Calculated properties

1. VSn2NbTe8 (P2/m): DFT-LDA magnetization M 0.1 Bohr magnetons per atom
2. AlMn (Pm-3m): RPBE (remark: not the ground state) magnetization M 0.0 Bohr magnetons per atom